Calculated properties

| Compound | Space group | System | Theory | Result |
|---|---|---|---|---|
| NiPb$_{2}$N$_{2}$ | I4/mmm | P = 12 GPa | LDA | near-Fermi-level density of states (DOS, window half-width ≈ 0.2 eV) 0.790 states/eV per atom |
| SnMg$_{4}$GeSi$_{2}$O$_{12}$ | P1 | - | rSCAN | conduction-band effective mass 0.50 mₑ |
| PbHg$_{2}$ | Fd-3m | - | PET-OMat-S (machine-learned potential) | heat of formation 0.1 eV atom⁻¹ |
| In$_{2}$Ca$_{2}$O$_{5}$ | Ima2 | (001)-plane biaxial strain: +1% | HSE06@PBE | calculated electronic band gap 2.2 eV |